Calculated properties

According to GGA-PBEsol, a neutral vacancy on the boron sublattice (V_B) (site 1 of 2) in InAl2B2As5 (P1) (30-atom cell, from the pure elements) (remark: doubtful) has a formation enthalpy of 1.1 eV.